1. Sm2Ni2In in Cmmm, #65: DFT-r2SCAN EFG Vzz (Ni) 5.25 ×10²¹ V/m², asymmetry parameter of the electric field gradient at Ni 0.56, unsigned quadrupole coupling constant (QCC) of Ni 20.6 MHz, highest NQR transition frequency for Ni 10.8 MHz, EFG Vzz (In) -10.7 ×10²¹ V/m², asymmetry parameter of the electric field gradient at In 0.31
2. Ca2Ag3Ga in Cm, #8: DFT-r2SCAN EFG Vzz (Ga) 4.88 ×10²¹ V/m², asymmetry parameter of the electric field gradient at Ga 0.50, unsigned quadrupole coupling constant (QCC) of Ga 20.2 MHz, highest NQR transition frequency for Ga 10.5 MHz
3. Cs2KInAs2 in Ibam, #72: r²SCAN+rVV10 EFG Vzz (Cs) -8.27 ×10²¹ V/m², asymmetry parameter of the electric field gradient at Cs 0.52, unsigned quadrupole coupling constant (QCC) of Cs 0.686 MHz, highest NQR transition frequency for Cs 0.143 MHz, EFG Vzz (K) -2.98 ×10²¹ V/m², asymmetry parameter of the electric field gradient at K 0.72
4. CaNb3S6 in P6_322, #182: DFT-r2SCAN EFG Vzz (Ca) -2.76 ×10²¹ V/m², asymmetry parameter of the electric field gradient at Ca 0.00, unsigned quadrupole coupling constant (QCC) of Ca 2.73 MHz, highest NQR transition frequency for Ca 0.584 MHz, EFG Vzz (S) -2.47 ×10²¹ V/m², asymmetry parameter of the electric field gradient at S 0.43
5. Ho4IrIn in F-43m, #216: DFT-r2SCAN EFG Vzz (In) 11.5 ×10²¹ V/m², asymmetry parameter of the electric field gradient at In 0.00, unsigned quadrupole coupling constant (QCC) of In 214 MHz, highest NQR transition frequency for In 35.7 MHz
6. LaMgZn2Ga2 in P-3m1, #164: DFT-r2SCAN EFG Vzz (Ga) 6.26 ×10²¹ V/m², asymmetry parameter of the electric field gradient at Ga 0.00, unsigned quadrupole coupling constant (QCC) of Ga 25.9 MHz, highest NQR transition frequency for Ga 12.9 MHz
7. (H3O)2H2P2O6 in Pccn: r²SCAN+rVV10 EFG Vzz (P) 2.65 ×10²¹ V/m², asymmetry parameter of the electric field gradient at P 0.16
8. V6FeAl in Pm-3: DFT-r2SCAN EFG Vzz (V) 4.21 ×10²¹ V/m², asymmetry parameter of the electric field gradient at V 0.51, unsigned quadrupole coupling constant (QCC) of V 5.30 MHz, highest NQR transition frequency for V 1.10 MHz, EFG Vzz (Fe) 0.00 ×10²¹ V/m², EFG Vzz (Al) 0.00 ×10²¹ V/m²
9. Sc4NiRh2 in R-3m, #166: DFT-r2SCAN EFG Vzz (Rh) -1.56 ×10²¹ V/m², asymmetry parameter of the electric field gradient at Rh 0.00
10. RuPdGa2 in P4/mmm, #123: DFT-r2SCAN EFG Vzz (Ru) 0.59 ×10²¹ V/m², asymmetry parameter of the electric field gradient at Ru 0.00, unsigned quadrupole coupling constant (QCC) of Ru 6.51 MHz, highest NQR transition frequency for Ru 1.95 MHz, EFG Vzz (Pd) 5.50 ×10²¹ V/m², asymmetry parameter of the electric field gradient at Pd 0.00
11. V4GaC2 in Cmcm, #63: DFT-r2SCAN EFG Vzz (Ga) 1.88 ×10²¹ V/m², asymmetry parameter of the electric field gradient at Ga 0.67, unsigned quadrupole coupling constant (QCC) of Ga 7.76 MHz, highest NQR transition frequency for Ga 4.16 MHz, EFG Vzz (C) -0.44 ×10²¹ V/m², asymmetry parameter of the electric field gradient at C 0.61
12. K3LiU2S6 in C2/m: r²SCAN+rVV10 EFG Vzz (Li) 0.03 ×10²¹ V/m²
13. BaMg10Al2 in Fmmm, #69: DFT-r2SCAN EFG Vzz (Ba) -1.75 ×10²¹ V/m², asymmetry parameter of the electric field gradient at Ba 0.63, unsigned quadrupole coupling constant (QCC) of Ba 10.0 MHz, highest NQR transition frequency for Ba 5.32 MHz, EFG Vzz (Al) -0.96 ×10²¹ V/m², asymmetry parameter of the electric field gradient at Al 0.42
14. YRuGe in I4/mmm: DFT-r2SCAN EFG Vzz (Y) -4.28 ×10²¹ V/m², asymmetry parameter of the electric field gradient at Y 0.00, EFG Vzz (Ru) 4.48 ×10²¹ V/m², asymmetry parameter of the electric field gradient at Ru 0.02, unsigned quadrupole coupling constant (QCC) of Ru 49.9 MHz, highest NQR transition frequency for Ru 15.0 MHz
15. Sr2ZrIr4Ge3 in P-4m2: DFT-r2SCAN EFG Vzz (Sr) 1.78 ×10²¹ V/m², asymmetry parameter of the electric field gradient at Sr 0.26, unsigned quadrupole coupling constant (QCC) of Sr 13.1 MHz, highest NQR transition frequency for Sr 2.17 MHz, EFG Vzz (Zr) 3.02 ×10²¹ V/m², asymmetry parameter of the electric field gradient at Zr 0.00
16. mixed-valence perovskite CsAuI3: r²SCAN+rVV10 EFG Vzz (Cs) 0.22 ×10²¹ V/m², asymmetry parameter of the electric field gradient at Cs 0.00, unsigned quadrupole coupling constant (QCC) of Cs 0.018 MHz, highest NQR transition frequency for Cs 0.004 MHz